Calculated properties

Bi4Sb2Te9 [Cm], nanosheet, 1 layer | r²SCAN+D4 (remark: doubtful) | electron affinity 4.16 eV